{"formula": "baddeleyite-type HfO2", "case": "vanadium dopant on a hafnium site, charge 0, spin 1/2, about C1 symmetry, nucleus: V with 7 O at 1.84 to 2.34 Å, part of the defect and with the most spin", "xc": "DFT-HSE06", "spin density integrated over the atom's Voronoi cell [electrons]": 1.022, "integrated s spin density inside the atomic PAW sphere [electrons]": 0.007, "p-orbital spin population in the atom's PAW sphere [electrons]": 0.008, "d-projected spin magnetization within the atom's PAW sphere [electrons]": 0.998}